Simulation summary

formula	symmetry	theory	remark	result
Rb₃Li₂AuF₉	P3̄m1	r2SCAN shifted to the HSE06 gap	-	no(589 nm) 1.85; RI at 589 nm (along c) 1.67
LiSr₃FeO₆	R3̄c	r2SCAN+U shifted to the HSE06 gap	-	refractive index in the long-wavelength limit 2.20; ε∞ 4.84; n(589 nm) 2.38; long-wavelength Δn 0.029; 589 nm birefringence 0.047; Abbe number 6.7
C8H8Br2CoN2S2	C2/c	r2SCAN+rVV10	-	C11 58.2 GPa; C12 11.8 GPa; C13 30.8 GPa; C22 24.5 GPa; C23 12.1 GPa; C33 32.3 GPa
Mg₃Ga₂Al₃	P6₃/mmc	r2SCAN meta-GGA	-	plasma frequency 4.59 eV; Fermi velocity vF (rms) 8.11 ×10⁵ m/s; product of electrical resistivity ρ and carrier mean free path λ 19.9 ×10⁻¹⁶ Ω m²; lowest free-carrier plasma energy 4.10 eV; maximum plasma frequency 4.81 eV; best-axis ρλ 18.4 ×10⁻¹⁶ Ω m²
Ra₂BiI	R3̄m	r2SCAN+rVV10	-	average Bader volume per Ra atom 37.4 Å3; average Bader volume per Bi atom 65.6 Å3; average Bader volume per I atom 60.6 Å3
Ba2OAtF	C2/m	r2SCAN shifted to the HSE06 gap+SOC	-	lowest photon energy with direct absorption coefficient α_dir ≥ 1 μm⁻¹ 3.75 eV; calculated absorption threshold measured from the band-gap energy 0.06 eV; lowest photon energy with direct absorption coefficient α_dir ≥ 10 μm⁻¹ 4.76 eV; α at 589 nm (direct transitions only) 0.00 per μm; ideal solar cell efficiency for a 0.5 μm thick absorber with direct absorption only 0.4 %
Sr₂NiPdIn₄	Amm2	r2SCAN meta-GGA	-	average Bader volume per Sr atom 20.0 Å3; average Bader volume per Ni atom 19.2 Å3; average Bader volume per Pd atom 24.5 Å3; average Bader volume per In atom 27.4 Å3
SrIrCu	Imma	r2SCAN meta-GGA	-	iridium 5d occupation number per atom 8.4; occupied Ir 5d band centre relative to EF -2.53 eV; copper 3d occupation number per atom 9.8; occupied Cu 3d band centre relative to EF -3.11 eV
Mn₂(CO₃)₃ (manganese(III) carbonate)	P1̄	r2SCAN+U	-	pressure derivative of the band gap 43.2 meV/GPa; calculated slope of Eg versus the natural logarithm of volume -1.26 eV; calculated logarithmic volume derivative of the minimum direct bandgap -1.30 eV; slope of ln(magnetic moment) vs. ln(volume) 0.12; bulk modulus of elasticity 29.1 GPa
CeAgP₄O₁₂	P2₁/c	r2SCAN+U shifted to the HSE06 gap	-	refractive index in the long-wavelength limit 1.62; ε∞ 2.61; n(589 nm) 1.63; long-wavelength Δn 0.033; 589 nm birefringence 0.035; Abbe number 83
HgP₁₅	P1̄	r2SCAN+rVV10	-	P–P nearest-neighbor distance 2.18 Å; nearest-neighbour bond length d(Hg–P) 2.66 Å
Ti4Ge3Si	P21/m	r2SCAN meta-GGA	-	bulk modulus K 141 GPa
RhIrZn₂	Cm	r2SCAN meta-GGA	-	unscreened intraband plasma energy 4.97 eV; minimum Drude plasma frequency over polarization directions 3.47 eV; lowest plasmon energy ħω_pl 13.45 eV; Q_LSP (−ε′/ε″) at 633 nm 0.00; solar energy absorption of an opaque layer 38 %; light transmittance τv of a 10 nm layer 16 %
Sn2GeTe3	Immm	r2SCAN+rVV10	-	Im ε_inter at ħω = 0.5 eV 19; Im ε_inter at ħω = 0.75 eV 43; Im ε_inter at ħω = 1 eV 64; Im ε_inter at ħω = 1.25 eV 66; Im ε_inter at ħω = 1.5 eV 91; Im ε_inter at ħω = 2 eV 35
CsMgVO4	P21/m	HSE06 hybrid DFT	-	calculated bandgap energy 5.2 eV
PbNiCo₃O₈	C2/m	r2SCAN+U	-	C46 6.3 GPa
Ca₂Ni₁₅Zn₂	R3̄m	r2SCAN meta-GGA	-	net magnetization 0.4 μ_B/atom
Sc₆AgIn₅	P2/m	r2SCAN meta-GGA	-	indium 5p occupation number per atom 2.5; occupied In 5p band centre relative to EF -2.53 eV
TbScGe₂O₇	C2	HSE06 hybrid DFT	4f levels left out	calculated smallest direct gap 5.87 eV
WFe₁₄Si	Cmmm	r2SCAN meta-GGA	-	Fermi-level DOS including spin-orbit effects 0.58 per eV per atom; cohesive energy with SOC 4.80 eV/atom
MgTiIrPt	I-4m2	r2SCAN meta-GGA	-	Fermi-level DOS including spin-orbit effects 0.28 per eV per atom; cohesive energy with SOC 5.34 eV/atom
Li₂CrVO₄	C2/m	r2SCAN+U	-	nearest-neighbour bond length d(Cr–O) 2.00 Å; nearest-neighbour bond length d(V–O) 2.01 Å; nearest-neighbour bond length d(Li–O) 2.07 Å
CaRuPtGe₂	I4̄m2	r2SCAN meta-GGA	-	PDOS(EF) of calcium 3d orbitals per eV per atom of Ca 0.19; PDOS(EF) of ruthenium 4d orbitals per eV per atom of Ru 0.49; PDOS(EF) of platinum 5d orbitals per eV per atom of Pt 0.13; PDOS(EF) of germanium 4s orbitals per eV per atom of Ge 0.036; PDOS(EF) of germanium 4p orbitals per eV per atom of Ge 0.18
C₁₅H₁₀O₂	P1̄	r2SCAN+rVV10	-	carbon 2p occupation number per atom 2.8; DOS-weighted average of E − E_VBM over occupied C 2p states -5.26 eV; hydrogen 1s occupation number per atom 0.7; DOS-weighted average of E − E_VBM over occupied H 1s states -6.22 eV; oxygen 2p occupation number per atom 4.5; DOS-weighted average of E − E_VBM over occupied O 2p states -4.84 eV